Crystal, Symmetry, Functional, Result
Sb2Se2S, #166, r2SCAN+rVV10, mass density 5.50 g/cm^3; decomposition energy (negative if stable) 24 meV/atom; cohesive energy of the solid 3.09 eV per atom
Sr3La2Sb4, #7, HSE06, theoretical band-gap energy 0.6 eV